Computed values

Na2BaS2 (space group I4/mmm, tetragonal) | PET-OMat-S (machine-learned potential) | energy of formation: -1.35 eV per atom
CoB (space group P63/mmc, hexagonal) | HISS | computed band gap: 0.00 eV [measured: CoB (Pnma): band gap 0 eV (a metal, no gap)]
In2BiSbS6 (space group Pmn21, orthorhombic) | PBEsol+D3 (remark: doubtful: it includes the strain energy of another functional's geometry) | energy of formation: -0.62 eV per atom
ZnVAlO4 (space group Imma) | PBEsol | computed band gap: 0.00 eV
Ba2NI (space group R-3m) | HSE06 (remark: doubtful: it includes the strain energy of another functional's geometry) | energy of formation: -1.17 eV per atom
rutile MoO2, [110], [001] shear strain component = +2.4% | r2SCAN | mean distance to the nearest neighbour: 1.998 Å | shortest distance from O to its first shell of neighbours: 1.998 Å | longest distance from O to its first shell of neighbours: 2.055 Å
Cr3Ge (space group Pm-3m, cubic) | r2SCAN+SOC | density of states within about 0.2 eV of the Fermi level: 1.134 states/eV per atom
Ba2CaF6 (space group Immm, orthorhombic) | MS0 (remark: doubtful) | hole mass (harmonic mean over directions): 4.565 m_e